a-InGaZnO4 (low density, 4.75 g/cc), O atom (neighbours Ga at 1.85 Å (which has 4 O), Ga at 1.86 Å (4 O), Zn at 1.90 Å (3 O); 2.54 Å from the defect) at interstitial H (charge 0; as H on metal; nearest metals Zn at 1.7 Å, In at 2.6 Å, In at 2.8 Å, In at 3.0 Å and Ga at 3.2 Å) by HSE06 on r2SCAN geometries (remark: a learned potential made the glass; the structure isn't a minimum in HSE06; this form is never the stable one in HSE06) -> spin-up minus spin-down s-electron count in the atomic PAW sphere 0.003 electrons, p component of the local spin magnetization in the PAW sphere 0.082 electrons